First-principles data

With r²SCAN+rVV10, we obtain for a short-circuited Pt(111)/Hf₀.₅Zr₀.₅O₂(111)/Pt(111) capacitor with the film in the ferroelectric Pca2_1 phase (6 cation planes thick, ordered alloy, fcc Pt strained to fit the film, abrupt single-domain model, polarization counted from cubic fluorite, with 1/2 N added for each outermost cation at its top interface, polarized toward the top interface, at the interface that the polarization points toward) (remark: not checked against measurements; an electrode reconstructed) a Hf(film)–Pt(electrode) contacts per unit interface area of 4.4 per nm², a shortest contact distance between film Hf and electrode Pt atoms of 3.46 angstrom, an average Hf(film)–Pt(electrode) contact distance of 3.53 angstrom, a Zr(film)–Pt(electrode) contacts per unit interface area of 8.8 per nm², a shortest contact distance between film Zr and electrode Pt atoms of 3.53 angstrom and an average Zr(film)–Pt(electrode) contact distance of 3.60 angstrom.